## pristine (110) facet of Cu, ordered monolayer of the phosphonic acid C8H19O3P (R-PO(OH)2 → RPO3H* + ½ H2, R = octyl), 3.19 molecules per nm², 2 per cell
rev-vdW-DF2 results
remark: not checked against measurements
work function Φ of the uncoated substrate: 4.73 eV

## pristine (111) facet of Ag, ordered monolayer of C6H6O (R-OH → RO* + ½ H2, R = phenyl), 4.63 molecules per nm², 2 per cell
optB88-vdW on rev-vdW-DF2 geometries results
remark: not checked against measurements; noisy by about 0.05 eV
work function Φ of the uncoated substrate: 4.79 eV

## bare WC(0001), ending in W, ordered monolayer of the amine C10H6F17N (R-NH2 → RNH2*, R = 1H,1H,2H,2H-perfluorodecyl), 2.28 molecules per nm², 1 per cell
optB88-vdW on rev-vdW-DF2 geometries results
remark: not checked against measurements; noisy by about 0.05 eV
work function Φ of the uncoated substrate: 5.07 eV

## pristine (111) facet of Al, ordered monolayer of the phosphonic acid C12H11O3P (R-PO(OH)2 → RPO3H* + ½ H2, R = biphenyl-4-yl), 3.63 molecules per nm², 1 per cell
BEEF-vdW on rev-vdW-DF2 geometries results
remark: not checked against measurements
work function Φ of the uncoated substrate: 4.29 eV

## pristine (110) facet of Nb, ordered monolayer of the carboxylic acid C9H18O2 (R-COOH → RCOO* + ½ H2, R = octyl), 4.34 molecules per nm², 1 per cell
optB88-vdW on rev-vdW-DF2 geometries results
remark: not checked against measurements; noisy by about 0.05 eV
work function Φ of the uncoated substrate: 4.71 eV

## bare Ir(111), ordered monolayer of the phosphonic acid C8H19O3P (R-PO(OH)2 → RPO3* + H2, R = octyl), 5.24 molecules per nm², 1 per cell
r²SCAN+rVV10 on rev-vdW-DF2 geometries results
remark: not checked against measurements
work function Φ of the uncoated substrate: 5.64 eV

## pristine (111) facet of Rh, ordered monolayer of the amine C10H6F17N (R-NH2 → RNH2*, R = 1H,1H,2H,2H-perfluorodecyl), 2.3 molecules per nm², 1 per cell
optB88-vdW on rev-vdW-DF2 geometries results
remark: not checked against measurements; noisy by about 0.05 eV
work function Φ of the uncoated substrate: 5.47 eV

## bare Ta(110), ordered monolayer of the carboxylic acid C3H6O2 (R-COOH → RCOO* + ½ H2, R = ethyl), 3.72 molecules per nm², 2 per cell
r²SCAN+rVV10 on rev-vdW-DF2 geometries results
remark: not checked against measurements
work function Φ of the uncoated substrate: 5.01 eV

## pristine (111) facet of Au, ordered monolayer of the amine C4H11N (R-NH2 → RNH2*, R = butyl), 3.92 molecules per nm², 2 per cell
BEEF-vdW on rev-vdW-DF2 geometries results
remark: not checked against measurements; without the herringbone reconstruction
work function Φ of the uncoated substrate: 5.39 eV

## pristine (0001) facet of Co, ordered monolayer of the phosphonic acid C6H6F9O3P (R-PO(OH)2 → RPO3H* + ½ H2, R = 1H,1H,2H,2H-perfluorohexyl), 3.81 molecules per nm², 2 per cell
optB88-vdW on rev-vdW-DF2 geometries results
remark: not checked against measurements; noisy by about 0.05 eV
work function Φ of the uncoated substrate: 5.23 eV

## pristine (0001) facet of Re, ordered monolayer of the carboxylic acid C7H6O2 (R-COOH → RCOO* + ½ H2, R = phenyl), 3.81 molecules per nm², 2 per cell
r²SCAN+rVV10 on rev-vdW-DF2 geometries results
remark: not checked against measurements
work function Φ of the uncoated substrate: 5.18 eV

## bare θ-TaN(0001), ending in Ta, ordered monolayer of the carboxylic acid C7H6O2 (R-COOH → RCOO* + ½ H2, R = phenyl), 3.36 molecules per nm², 1 per cell
optB88-vdW on rev-vdW-DF2 geometries results
remark: not checked against measurements; noisy by about 0.05 eV
work function Φ of the uncoated substrate: 5.26 eV

## clean TiC(100) surface, ordered monolayer of the thiol C10H5F17S (R-SH → RS* + ½ H2, R = 1H,1H,2H,2H-perfluorodecyl), 3.06 molecules per nm², 2 per cell
optB88-vdW on rev-vdW-DF2 geometries results
remark: not checked against measurements; noisy by about 0.05 eV
work function Φ of the uncoated substrate: 4.70 eV

## bare Pd(111), ordered monolayer of the phosphonic acid C18H39O3P (R-PO(OH)2 → RPO3H* + ½ H2, R = octadecyl), 4.36 molecules per nm², 2 per cell
BEEF-vdW on rev-vdW-DF2 geometries results
remark: not checked against measurements; r2SCAN+rVV10's magnetism here may be an artefact
work function Φ of the uncoated substrate: 5.47 eV

## bare CoSi2(111), ending in a Si-Co-Si trilayer, ordered monolayer of the amine C12H27N (R-NH2 → RNH2*, R = dodecyl), 4.1 molecules per nm², 2 per cell
optB88-vdW on rev-vdW-DF2 geometries results
remark: not checked against measurements; noisy by about 0.05 eV
work function Φ of the uncoated substrate: 5.32 eV

## clean TiN(100) surface, ordered monolayer of the phosphonic acid C11H26NO3P (R-PO(OH)2 → RPO3H* + ½ H2, R = 11-aminoundecyl), 3.2 molecules per nm², 2 per cell
optB88-vdW on rev-vdW-DF2 geometries results
remark: not checked against measurements; noisy by about 0.05 eV
work function Φ of the uncoated substrate: 3.19 eV

## bare Ru(0001), ordered monolayer of the phosphonic acid C18H39O3P (R-PO(OH)2 → RPO3* + H2, R = octadecyl), 4.54 molecules per nm², 2 per cell
optB88-vdW on rev-vdW-DF2 geometries results
remark: not checked against measurements; noisy by about 0.05 eV
work function Φ of the uncoated substrate: 5.31 eV

## bare RuO2(110), ordered monolayer of the sulfonic acid C8H18O3S (R-SO3H → RSO3* + H*, R = octyl, H* on a surface anion), 2.55 molecules per nm², 1 per cell
rev-vdW-DF2 results
remark: not checked against measurements; r2SCAN+rVV10's magnetism here may be an artefact
work function Φ of the uncoated substrate: 5.68 eV

## pristine (110) facet of Mo, ordered monolayer of C6H6O (R-OH → RO* + ½ H2, R = phenyl), 3.58 molecules per nm², 1 per cell
rev-vdW-DF2 results
remark: not checked against measurements
work function Φ of the uncoated substrate: 4.85 eV

## clean RuAl(110) surface, ordered monolayer of the thiol C12H26S (R-SH → RS* + ½ H2, R = dodecyl), 5.32 molecules per nm², 2 per cell
optB88-vdW on rev-vdW-DF2 geometries results
remark: not checked against measurements; r2SCAN+rVV10's magnetism here may be an artefact; noisy by about 0.05 eV
work function Φ of the uncoated substrate: 4.91 eV

## bare NiAl(110), ordered monolayer of the phosphonic acid C18H39O3P (R-PO(OH)2 → RPO3* + H2, R = octadecyl), 3.46 molecules per nm², 2 per cell
optB88-vdW on rev-vdW-DF2 geometries results
remark: not checked against measurements; noisy by about 0.05 eV
work function Φ of the uncoated substrate: 4.89 eV

## bare Ni(111), ordered monolayer of the carboxylic acid C13H10O2 (R-COOH → RCOO* + ½ H2, R = biphenyl-4-yl), 3.85 molecules per nm², 2 per cell
optB88-vdW on rev-vdW-DF2 geometries results
remark: not checked against measurements; noisy by about 0.05 eV
work function Φ of the uncoated substrate: 5.39 eV

## pristine (111) facet of Pt, ordered monolayer of the sulfonic acid C6H6O3S (R-SO3H → RSO3* + ½ H2, R = phenyl), 3.75 molecules per nm², 1 per cell
r²SCAN+rVV10 on rev-vdW-DF2 geometries results
remark: not checked against measurements
work function Φ of the uncoated substrate: 5.85 eV

## bare β-Mo2N(001), ordered monolayer of the thiol C12H26S (R-SH → RS* + ½ H2, R = dodecyl), 3.69 molecules per nm², 2 per cell
r²SCAN+rVV10 on rev-vdW-DF2 geometries results
remark: not checked against measurements; r2SCAN+rVV10's magnetism here may be an artefact
work function Φ of the uncoated substrate: 3.80 eV